Task: estimate the r2SCAN+rVV10 result for a tetragonal P4mm PbTiO3(001) ferroelectric capacitor with Pt(001) electrodes under short-circuit boundary conditions (17 cation planes thick, ending in TiO2, at -1% biaxial strain, fcc Pt strained to fit the film, abrupt single-domain model, planes counted from the interface that the polarization points away from) (remark: not checked against measurements).
Answer: average Bader charge of the cations in cation plane 13 2.28 e, average Bader charge of the cations in cation plane 14 1.43 e, average Bader charge of the cations in cation plane 15 2.28 e, average Bader charge of the cations in cation plane 16 1.44 e and average Bader charge of the cations in cation plane 17 2.12 e